DFT results

crystal; system; method; remark; molecular adsorption energy (negative if bound) [eV]
amorphous SiO2 film surface with an areal OH density of 4.1/nm²; bis(tert-butylimido)bis(dimethylamido)molybdenum adsorbed, lateral cell area: 1.45 nm²; rev-vdW-DF2//r2SCAN+rVV10; "not checked against measurements; one patch of a glass that a learned potential made; the slab has a lower form"; -1.24